DFT results

Formula, Space group, Case, Theory, Remark, Result, experiment
(0 1 0) MoW3Si8 surface, No. 65, film thickness 7.9 Å, PBE, doubtful, "near-Fermi-level density of states (DOS, window half-width ≈ 0.2 eV) 0.548 states/eV per atom", -
Nb2Cr2CN, P4mm, "(110) surface, 8.6 Å film", PBEsol, -, "near-Fermi-level density of states (DOS, window half-width ≈ 0.2 eV) 0.638 states/eV per atom", -
(1 1 0) W6C5 surface, No. 12, film thickness 4.4 Å, PBE, -, "near-Fermi-level density of states (DOS, window half-width ≈ 0.2 eV) 0.531 states/eV per atom", -
(11-20) ZnCu surface, No. 166, film thickness 7.9 Å, PBE, doubtful, "near-Fermi-level density of states (DOS, window half-width ≈ 0.2 eV) 0.293 states/eV per atom", -
Co2MoB4, No. 71, -, PW91, -, "near-Fermi-level density of states (DOS, window half-width ≈ 0.2 eV) 0.266 states/eV per atom", -
(1 0 0) AlCuCo surface, No. 107, film thickness 4.3 Å, PBE, -, "near-Fermi-level density of states (DOS, window half-width ≈ 0.2 eV) 1.348 states/eV per atom", -
(1 0 0) BiLa4Sb surface, No. 107, film thickness 9.4 Å, PBE, doubtful, "near-Fermi-level density of states (DOS, window half-width ≈ 0.2 eV) 1.401 states/eV per atom", -
(0 1 0) Nb2SC surface, No. 44, film thickness 9.5 Å, PBE, -, "near-Fermi-level density of states (DOS, window half-width ≈ 0.2 eV) 0.599 states/eV per atom", -
(0 1 0) Al3Ni2Co surface, No. 11, film thickness 4.0 Å, PBEsol, -, "near-Fermi-level density of states (DOS, window half-width ≈ 0.2 eV) 0.821 states/eV per atom", -
L10 FeNi, No. 123, -, LDA, -, "near-Fermi-level density of states (DOS, window half-width ≈ 0.2 eV) 0.750 states/eV per atom; Fermi velocity averaged over the Fermi surface 3.946 10⁵ m/s; degree of spin polarisation around EF -15.73 %; maximum site-projected spin moment 2.399 μB", "Fe0.5Ni0.5 (alloy, Fm-3m): ordered moment 2.6 μB (for Fe, neutron diffraction and magnetometry)"
Pd2ThSi2, No. 139, -, PBEsol, -, "near-Fermi-level density of states (DOS, window half-width ≈ 0.2 eV) 0.449 states/eV per atom", -
MoGe2, Pnma, "(100) surface, 12.6 Å film", PBE, -, "near-Fermi-level density of states (DOS, window half-width ≈ 0.2 eV) 0.478 states/eV per atom", -
tetragonal rutile VO2, -, -, RPBE, -, "near-Fermi-level density of states (DOS, window half-width ≈ 0.2 eV) 0.466 states/eV per atom; degree of spin polarisation around EF 98.51 %; maximum site-projected spin moment 1.042 μB", -
(10-10) hcp Pd surface, -, film thickness 7.1 Å, LDA, "doubtful: the cells may differ in a second way, such as a distortion that only some of them made, so their differences needn't come from the stated change", "near-Fermi-level density of states (DOS, window half-width ≈ 0.2 eV) 1.972 states/eV per atom", -
(0 1 0) PtIrSi2 surface, No. 11, film thickness 7.1 Å, PBEsol, -, "near-Fermi-level density of states (DOS, window half-width ≈ 0.2 eV) 0.451 states/eV per atom", -
(1 0 0) PdHf2 surface, No. 139, film thickness 8.2 Å, PBEsol, -, "near-Fermi-level density of states (DOS, window half-width ≈ 0.2 eV) 0.792 states/eV per atom", -